Simulation summary

crystal	symmetry	system	theory	remark	directional harmonic mean hole mass ⟨1/mh*⟩⁻¹ [m₀]
Mg3PCl3	Pm-3m	-	GGA-PBEsol	doubtful	0.652
GeF2 (germanium difluoride)	P2_12_12_1	+4.5% uniaxial strain along [001]	GGA-PBE	-	2.422
InF3 (indium(III) fluoride)	Pm-3m	-	DFT-LDA	doubtful	2.895
monoclinic hafnia	-	+0.5% biaxial strain in the (010) plane	GGA-PBE	-	2.359
ordered Cd0.5Zn0.5Te	P3m1	-	GGA-PBEsol	-	0.182
Os2Si3 (osmium sesquisilicide)	Pbcn	-	GGA-PBEsol	-	0.257
In3Ga2P4As	R3m	-	GGA-PBE	-	0.085
Li2TaSbO6	R3	+2.4% biaxial strain in the (11-20) plane	RPBE	doubtful	2.529